Simulation summary

Q: What does HSE06 give for the (001) surface of Ti3TaMo8 (Immm) (4.8 Å film)?
A: The work function is 3.7 eV.

Q: What does mBEEF give for a slab cut parallel to the (110) plane of TiRuRhZn (thickness ≈ 8 Å, Ir substituted for the outermost Rh)?
A: The work function is 4.8 eV.

Q: What does HSE12s give for a slab cut parallel to the (100) plane of CaVO$_3$ (thickness ≈ 8 Å, S substituted for the outermost O) (remark: doubtful: this k-mesh is coarse for a metal)?
A: The work function is 6.1 eV.

Task: estimate the r²SCAN+SOC result for a Nb$_2$Cu(1 0 1) slab (I4/mcm, tetragonal) (5.7 Å thick).
Answer: work function 4.1 eV

Q: What does GGA-PBEsol give for a HfZr$_2$Cu(1 1 0) slab (P4/mmm, tetragonal) (6.7 Å thick)?
A: The work function is 3.9 eV.

Q: What does HSE06 give for the (1 0 0) facet of gallium antimonide (GaSb) (I-4m2, tetragonal) (10.9 Å thick)?
A: The work function is 4.5 eV.
Experiment gives GaSb (F-43m) a work function of 4 eV (single crystal, (100) face, p-type).

Task: estimate the HISS result for a Mg$_5$LaY$_2$(1 0 0) slab (I4/mmm, tetragonal) (5.3 Å thick).
Answer: work function 3.3 eV

Q: What does MGGAC give for the (001) surface of Cr3C (Pnma) (11.2 Å film)?
A: The work function is 4.6 eV.

Q: What does GGA-PBEsol give for a Pt$_3$Cu$_2$(10-10) slab (P-3m1, trigonal) (4.7 Å thick)?
A: The work function is 5.4 eV.

Q: What does r²SCAN give for a Co$_3$Pt(1 0 0) slab (I4/mmm, tetragonal) (5.4 Å thick)?
A: The work function is 4.7 eV.

Task: estimate the r²SCAN result for a (010) film of CoPt3Ni3 (about 7 Å thick (on the ordered crystal's own axes), with Ru for the outermost Pt).
Answer: work function 4.9 eV

Task: estimate the GGA-PBEsol result for a MnAl$_5$(10-10) slab (P6$_3$22, hexagonal) (12.4 Å thick) (remark: doubtful).
Answer: work function 4.2 eV

Q: What does v2-sregTM give for a TiW$_8$(1 1 0) slab (I4/mmm, tetragonal) (13.4 Å thick)?
A: The work function is 4.9 eV.

Q: What does LDA give for a RhNi$_2$Al$_3$(1 0 1) slab (P4/mmm, tetragonal) (13.8 Å thick)?
A: The work function is 4.6 eV.

Task: estimate the rVV10 result for an InNiGe(1 1 0) slab (F-43m, cubic) (10.4 Å thick).
Answer: work function 4.6 eV

Q: What does GGA-PBEsol give for a Sc$_4$WRu$_5$(1 1 0) slab (P4/mmm, tetragonal) (6.6 Å thick)?
A: The work function is 4.4 eV.

Task: estimate the GGA-PBEsol result for a HfTi$_2$Al$_4$(1 0 1) slab (I4/mmm, tetragonal) (8.3 Å thick).
Answer: work function 4.4 eV

Q: What does vdW-DF give for a CaScCu$_2$Ga$_2$(11-20) slab (P-3m1, trigonal) (4.3 Å thick)?
A: The work function is 3.4 eV.

Task: estimate the LDA result for the (110) surface of ZrPt5Zn4 (P4/mmm) (4.1 Å film).
Answer: work function 4.6 eV

Q: What does r²SCAN give for a slab cut parallel to the (111) plane of IrRh$_3$ (thickness ≈ 11 Å, Pt substituted for the outermost Ir)?
A: The work function is 5.3 eV.

Q: What does PBEsol+SOC give for a NdScGe(0 0 1) slab (I4/mmm, tetragonal) (7.9 Å thick)?
A: The work function is 2.3 eV.

Task: estimate the r²SCAN result for a MnHgTe$_2$(11-20) slab (R-3m, rhombohedral) (5.7 Å thick).
Answer: work function 4.9 eV

Task: estimate the BEEF-vdW result for a Rh$_2$ZnGe(1 1 0) slab (P4/mmm, tetragonal) (6.4 Å thick).
Answer: work function 4.8 eV

Task: estimate the HSE06 result for a CoGa$_2$(0 1 0) slab (Fddd, orthorhombic) (4.3 Å thick).
Answer: work function 4.5 eV

Task: estimate the HSE06 result for a Hägg carbide chi-Fe$_5$C$_2$(0 0 1) slab (7.3 Å thick) (remark: doubtful).
Answer: work function 4.1 eV

Task: estimate the MS-PBEl result for a slab cut parallel to the (100) plane of BaAuSn (≈10-Å-thick layer with the outermost Sn substituted by Pb, indices in the ordered crystal's lattice basis).
Answer: work function 3.0 eV

Task: estimate the GGA-PBEsol result for the (110) surface of Ti2NbCo (P4/mmm) (4.2 Å film).
Answer: work function 4.2 eV

Task: estimate the HSE06 result for a Zr$_2$PtGe(0 1 0) slab (P2$_1$/m, monoclinic) (5.9 Å thick).
Answer: work function 3.6 eV

Q: What does r²SCAN give for a (100) film of SrMg2PtGa (about 9 Å thick, with Al for the outermost Ga)?
A: The work function is 3.4 eV.

Q: What does HSE06 give for a TiV$_2$WN$_2$(1 0 0) slab (Imm2, orthorhombic) (5.9 Å thick)?
A: The work function is 3.9 eV.

Q: What does r²SCAN give for a slab cut parallel to the (100) plane of La$_2$Pd$_2$Ge (≈11-Å-thick layer with the outermost La substituted by Y, indices in the ordered crystal's lattice basis)?
A: The work function is 3.2 eV.

Task: estimate the GGA-PBEsol result for a SrZnGa(1 0 0) slab (Imm2, orthorhombic) (6.9 Å thick).
Answer: work function 3.3 eV